DFT results

When N substituting for O (site 5 of 5) in CaH2ZnSiO5 [Cc] (1 in 20) is calculated with DFT-PBEsol, the net spin magnetization integrated over the cell is 1 μB and the maximum atom-resolved spin moment is 0.491 μB.

When a hafnium-for-yttrium substitution in KYSiS4 [P21] (1 in 4) is calculated with DFT-PBEsol, the net spin magnetization integrated over the cell is 1 μB and the maximum atom-resolved spin moment is 0.374 μB.

We ran DFT (r2SCAN) on a copper-for-calcium substitution (site 2 of 2) in two-layer pseudowollastonite (CaSiO3) (1 in 6) and found that its net spin magnetization integrated over the cell is 1 μB and its maximum atom-resolved spin moment is 0.722 μB.

We ran DFT (r2SCAN) on a sodium-for-molybdenum substitution (6-fold site) in β′-MoO3 (1 in 8) and found that its net spin magnetization integrated over the cell is 5 μB and its maximum atom-resolved spin moment is 1.372 μB.

When a molybdenum-for-platinum substitution in cooperite (PtS) (1 in 16) is calculated with DFT (r2SCAN) (remark: doubtful: the cell's symmetry or starting geometry may have kept it from a lower structure), the net spin magnetization integrated over the cell is 0.041 μB and the maximum atom-resolved spin moment is 0.036 μB.

When a neutral chlorine monovacancy in Ba3SiCl2 [Immm] (30-atom cell) is calculated with DFT (r2SCAN), the net spin magnetization integrated over the cell is 1.001 μB and the maximum atom-resolved spin moment is 0.029 μB.

When a cobalt-for-molybdenum substitution in tetragonal SrMoO4 (1 in 8) is calculated with DFT-PBEsol, the net spin magnetization integrated over the cell is 1 μB and the maximum atom-resolved spin moment is 0.495 μB.

We ran DFT (r2SCAN) on Sn substituting for P in MgGeP2 [I-42d] (1 in 16) and found that its net spin magnetization integrated over the cell is 1 μB and its maximum atom-resolved spin moment is 0.230 μB.